First-principles data

Within r²SCAN, UHfN2 (P42/mmc) is found to have a density of 14.12 g/cm³, an energy above competing phases of 98 meV/atom, a cohesive energy of 7.05 eV/atom and a states at Fermi level of 0.60 per eV per atom.

Within r²SCAN, Ti2AgAu (Pmm2) (no spin) is found to have a density of 9.98 g/cm³, a cohesive energy of 4.05 eV/atom and a states at Fermi level of 1.409 per eV per atom.